DFT results

crystal  space group  theory  calculated band gap [eV]
Mg5SeS4  I4/mmm  r²SCAN+rVV10  3.21
Mg15HgIn4  P4/mmm  HSE06  0.00
alpha-NaVO2  -  r2SCAN  0.51
MgBeSi2As4  I-4  HSE06  1.79
Tl2MnSnTe4  I-42m  HSE06  0.91
Cd2PtO4  Pbam  GW (G0W0 from r²SCAN)  1.87
Rb2NaGaF6  Fm-3m  HSE06  8.67
MgScAlO4  R3m  HSE06  6.11
Sc2GeTe4  R-3m  HSE06  1.23
VMnGa5  P4/mbm  r2SCAN  0.00
CsCaPO4 (cesium calcium phosphate)  P21/m  HSE06  6.66
KLiTe  P4/nmm  HSE06  3.28
CuRuO4  Cmmm  HSE06  1.32
Ag4Bi2O5  Pnna  HSE06  2.84
AgInTeSe  I212121  r²SCAN+rVV10  0.43
ZnBeSn2N4  I-4  HSE06  1.71